Simulation summary

Calculations on CoCp(CO)2 adsorbed on α-cristobalite SiO2(101) with 2.4 OSiMe3 and 2.4 OH per nm² (0.61 intact molecules per nm²) with rev-vdW-DF2//r2SCAN+rVV10 (remark: not checked against measurements; one of several forms of this termination) yield an adsorption energy, negative when adsorption is favourable of -0.48 eV.
With HSE06-D3//r2SCAN+rVV10, we obtain for SiMeCl3 adsorbed on Si(100)-(2×1), with one Cl on each dimer atom (0.85 intact molecules per nm²) (remark: not checked against measurements) an adsorption energy, negative when adsorption is favourable of -0.36 eV.